Simulation summary

Calculations on C on Si's site next to interstitial Cu in α-quartz SiO2 in P3221 (charge 0, spin 1/2, about C2 symmetry) with HSE06 yield a spin population summed over all C atoms of 0.16 electrons, a spin population summed over all Cu atoms of 0.64 electrons, a spin population summed over all O atoms of 0.19 electrons and a spin population summed over all Si atoms of 0.01 electrons.